Computed values

We ran PET-OMat-S (machine-learned potential) on FeNiP₂Br₂ (#6) and found that its heat of formation is -0.21 eV/atom.
We ran PBE+D3(BJ) on Li₂CuBr₃ (#164) and found that its heat of formation is -1.32 eV/atom.